Calculated properties

TlLa2CuSe4 in Cmcm was studied in r2SCAN+rVV10, where its mean atomic volume equals 28.3 Å³ per atom. Within r2SCAN meta-GGA, Zr5TaRu4 in P4/mmm is found to have a L* (CIELAB colour) of 78, a CIELAB red-green coordinate a* of 1, a CIELAB b* of 3 and a CIELAB chroma C* of 3. AgZn2GaAl in P2_1/m was studied in r2SCAN meta-GGA, where its reflectivity (450 nm) equals 73 %, its reflectivity (550 nm) equals 73 %, its reflectivity (633 nm) equals 72 % and its reflectivity (650 nm) equals 72 %. Within r2SCAN meta-GGA, CrNi3Sb4 in P-3m1 is found to have an average Cr Bader charge of 0.75 e, an average Ni Bader charge of -0.22 e and an average Sb Bader charge of -0.02 e. RbMnSn2I8 in P-1 was studied in r2SCAN+U+rVV10, where its net spin moment equals 0.00 μB per atom. Li6Ac2O5(O2) in P-1 was studied in r2SCAN shifted to the HSE06 gap, where its refractive index in the long-wavelength limit equals 1.80, its optical dielectric constant equals 3.24, its real part of the complex refractive index at 589 nm equals 1.83, its optical anisotropy Δn in the long-wavelength limit equals 0.045, its optical birefringence at 589 nm equals 0.049 and its Abbe number V_d equals 46. Within r2SCAN+rVV10, TaTe3 in P2_1/m is found to have a N(E_F) including spin-orbit coupling of 0.20 per eV per atom. Within r2SCAN+rVV10, C6H6AgBF4N4 in Pc is found to have a mean Ag Bader volume of 21.6 Å3, a mean B Bader volume of 1.0 Å3, a mean C Bader volume of 9.4 Å3, a mean N Bader volume of 12.2 Å3, a mean H Bader volume of 5.1 Å3 and a mean F Bader volume of 16.2 Å3. Within r2SCAN+rVV10, the Mössbauer signal from 237Np nuclei in K2Y2NpSe6 in C2/m is found to have an isomer shift at Np nuclei (NpAl2 standard) of -1 mm/s. Within r2SCAN meta-GGA, Cu15Au4Ge in P4/mmm is found to have a mean atomic volume of 12.9 Å³ per atom. Ni2RhPt3 in P4/mmm was studied in r2SCAN meta-GGA, where its saturation magnetization equals 0.58 T and its spin polarisation P(E_F) equals -53 %. Rb2HgPoS in P2_1/m was studied in r2SCAN+rVV10, where its mean atomic volume equals 39.1 Å³ per atom.